Simulation summary

| crystal | case | method | remark | net Al growth per cycle (200 °C) [atoms/nm²] | net Cu growth per cycle (200 °C) [atoms/nm²] |
|---|---|---|---|---|---|
| thermal ALD of CuAl2 on Al/Cu-terminated θ-CuAl2(101) from [CuI]3, then Al(N(CH3)2)3, then H2 | doses: 10 Pa for 2 s then 100 Pa for 10 s then 100 Pa for 10 s, with 5 s purges | a mean-field microkinetic model on RPBE//rev-vdW-DF2 (worse than guessing on published processes) | this model missed its lab check; growth may be false or begin too cold, as the functionals may put it too far downhill; growth from the precursor alone may be false; saturation is unsure, as dense layers rebuild the surface; self-limited growth, off the film's composition | 0.00 | 1.4 |